Crystal  Case  Functional  Remark  Cu Bader charge (ground state) [e]  Final-state Bader charge of Cu, including the core-hole charge [e]  Peak-to-peak variation of the initial-state copper 2p3/2 shift among like atoms [eV]
Cu(111) (clean surface)  surface Cu atom (bonded to 9 Cu, and to N of the adsorbate; 0.2 Å above the adsorbate-free surface's top heavy atom; one of 3 alike) beside reacted Sn(NMe2)4 (split into C6H18N3Sn (on Cu) and C2H6N (on Cu)), coverage 0.67 per nm²  r2SCAN on r2SCAN+rVV10 geometries  other products may be lower  0.18  0.67  0.07